First-principles data

We ran rev-vdW-DF2 on ring adsorbate cyclo[CH(SiCl2)CHCHCHCH] on TiSi2 (C54)(131) (Si/Ti-terminated, a < b < c) (remark: some starts fell apart, so it may be short-lived) and found that its silicon–carbon bond length in the adsorbate is 1.94 Å and its longest carbon-carbon bond length in the adsorbate is 1.57 Å.